DFT results

formula; symmetry; system; theory; remark; surface energy σ [J/m²]
MnNb3Se8; R3m; (01-15) surface; r²SCAN+rVV10; may be polar; 0.50
orthorhombic Mn₉CoGe₄ (manganese cobalt germanide); I222, No. 23; (101) face; r2SCAN; -; 1.45
trigonal Li₂Mg₃VMo₆N₁₂; P3̄1m, No. 162; (112̄0) face; r2SCAN; -; 2.49
ScW2Re2C4; P63mc; (20-23) surface; r2SCAN; perhaps lowered by a distortion; 2.79
Co2Pd; P-3m1; (0001) surface; r2SCAN; -; 1.64
cubic As₂Te₃; Ia3̄, No. 206; (321) face; r²SCAN+D4; -; 0.34
triclinic LiAgSn₂F₁₀·2H₂O; P1, No. 1; (1̄11) face; r2SCAN; perhaps lowered by a distortion; 0.30
Cs2Te; I-42d; (100) surface; r²SCAN+rVV10; -; 0.15